Task: estimate the r2SCAN meta-GGA result for orthorhombic Nb-Zn-Sn compound Nb6ZnSn in Cmmm.
Answer: width of hyperbolic range 0.00 eV and mean interband ε2 from 800 to 2500 nm 47

Q: What does r2SCAN meta-GGA give for tetragonal titanium tin arsenide (TiSnAs) in P4/nmm?
A: The computed band gap with spin-orbit coupling is 0.00 eV.